{"compound": "orthorhombic CsNa4", "space_group": "Immm", "method": "DFT-LDA", "compression modulus [GPa]": 6}